[GGA-PBE] ordered Ta0.5Nb0.5N (space group Pmm2, orthorhombic), ordered Pmm2 structure with 33% unlike-atom pairs: formation energy = -1.2 eV/atom
[PW91] TaNbCN (space group P3m1, trigonal), (0001)-plane biaxial strain: +2.4%: DOS within ~0.2 eV of EF = 0.648 states/eV per atom
[HSE06@PBE] InGa3Al2N6 (space group P3m1, trigonal): calculated minimum direct band gap = 1.986 eV
[GGA-PBE] Fe2CoNi (space group P2/m): net magnetization = 1.8 μB/atom